DFT results

compound	symmetry	system	measured	theory	remark	result
zinc-blende gallium(III) arsenide	F-43m	Mo_Ga, 1 in 16	undoped GaAs (sphalerite, F-43m): band gap = 1.42 eV (298 K)	HSE06	-	calculated widest band gap in the vicinity of the Fermi level 0.847 eV; calculated occupied-unoccupied gap 0.000 eV; total spin moment per cell 1 μ_B; highest spin magnetic moment among all atomic sites 0.913 μ_B
Zn2Rh4Sr3	-	(001) slab, about 8 Å thick (on the ordered crystal's own axes), with Pt for the outermost Rh	-	LDA	-	work function φ 3.17 eV
Al2MgSeS3	Cm	-	-	SCAN	doubtful: it includes the strain energy of another functional's geometry	mixing enthalpy with respect to I-42m MgAl2Se4 and I-42m MgAl2S4 3.856 meV atom⁻¹
Zn3SSeTe	Imm2	(100) surface, 6.1 Å film	-	PBEsol	-	calculated direct gap Eg,dir 1.532 eV
FeCaBa2O6	Fm-3m	(110)-oriented surface, 11.5 Å film	-	MACE-MPA-0 (machine-learned potential)	-	surface energy 1.20 J/m2
CaCo3B2	P6/mmm	neutral B vacancy, 36-atom cell, from the pure elements	-	HSE06	doubtful: it includes the strain energy of another functional's geometry	formation energy E_f 3.00 eV
In4GaN5	Imm2	-	-	PBEsol	-	E_form -0.08 eV atom⁻¹
SnCu2P2	P-3m1	-	-	r²SCAN+D3(BJ)	-	density of states within about 0.2 eV of the Fermi energy 0.399 states/eV per atom
SnPtSe4	P-3m1	neutral Pt-on-Se antisite (next to 3 Sn), 24-atom cell	-	rev-vdW-DF2	-	density of states within about 0.4 eV of the Fermi energy 0.204 states/eV per atom
Ga4N2PAs	Pm	Zn substituting for Ga (site 1 of 4), 1 in 16	-	PBEsol	-	density of states within about 0.4 eV of the Fermi energy 0.127 states/eV per atom
ordered Ta0.25Nb0.75Pd2	Immm	-	-	PBEsol	doubtful: it relaxed to a cell whose proportions differ from the given one's by over 8%	calculated energy band gap 0.00 eV
AuZrGe2	P4/mmm	Ge_Au^{0}, 32-atom cell	-	r2SCAN	-	density of states within about 0.4 eV of the Fermi energy 0.431 states/eV per atom